Computed values

Calculations on Al4N3F3 (space group C2) with DFT-PBE yield a shortest distance from Al to its first shell of neighbours of 1.854 Å and a longest distance from Al to its first shell of neighbours of 2.142 Å.
With DFT-PBE, we obtain for Ga₃AlAs₂Bi₂ (space group Pm) a shortest distance from Al to its first shell of neighbours of 2.573 Å and a longest distance from Al to its first shell of neighbours of 2.789 Å.
With DFT-PBE, we obtain for eta2-AlCu (space group C2/m) a shortest distance from Al to its first shell of neighbours of 2.410 Å and a longest distance from Al to its first shell of neighbours of 3.087 Å.
Calculations on Cs3AlO3 (space group P21/c) with DFT-PBEsol yield a shortest distance from Al to its first shell of neighbours of 1.759 Å and a longest distance from Al to its first shell of neighbours of 1.843 Å.